Calculated properties

## BaZn(CO3)F2 (space group P63/m), Ba vacancy (VBa)
r²SCAN with HSE06 band edges results
unpaired electrons (charge -1): 1
unpaired electrons (charge -2): 0.00